Simulation summary

Q: What does HSE06 give for CdH5KNa2 (space group Immm)?
A: The calculated smallest direct gap is 2.923 eV.

Q: What does r²SCAN+rVV10 give for Zr4NiGe (space group I422)?
A: The density of states within about 0.2 eV of the Fermi level is 1.090 states/eV per atom.